Calculations on platinum digermanide (space group #58) with PBEsol with the coupling to phonons yield an electronic heat capacity coefficient γ_el of 3.32 mJ/(mol K²). Calculations on a (111) slab of copper nickel selenide (CuNi4Se8) (space group #216) with DFT-r2SCAN yield an E_surf of 0.51 J m⁻². With DFT-r2SCAN, we obtain for Lu2CoAl3 (space group P63/mmc) a mass per unit volume of 7.63 g cm⁻³, an E_hull (compound itself excluded from the hull) of -11 meV per atom, a cohesive energy per atom of 4.52 eV per atom and a D(E_F) of 0.42 per eV per atom. Calculations on lithium tin sulfide (Li2Sn2S3) (space group #12) with DFT-r2SCAN yield a magnetic moment per atom of 0.00 μB/atom. With r2SCAN, from the optical spectrum, we obtain for TaNi2Te2 (space group Pnma) a plasma frequency ω_p of the free electrons of 2.83 eV. With DFT-PBEsol, we obtain for Mg2Ir2Ge (space group Immm) a cell volume per atom of 16.9 Å3/atom. With r2SCAN+rVV10, we obtain for lithium copper indium selenide (LiCuIn2Se4) (space group #82) a mass per unit volume of 5.13 g cm⁻³, an E_hull (compound itself excluded from the hull) of 5 meV per atom and a cohesive energy per atom of 3.51 eV per atom. Calculations on potassium gadolinium copper oxide (KGdCuO3) (space group #12) with Boltzmann equation in r2SCAN+U yield a relative contribution of phonon coherences to the lattice thermal conductivity at 300 K (BTE, r2SCAN+U) of 5.33 % and a mean relative phonon linewidth at 300 K (r2SCAN+U) of 2.2 %.